| compound | space group | theory | formation energy per atom [eV/atom] |
|---|---|---|---|
| Mg6YSc3Co4 | Cm, No. 8 | r2SCAN+rVV10 | -0.1 |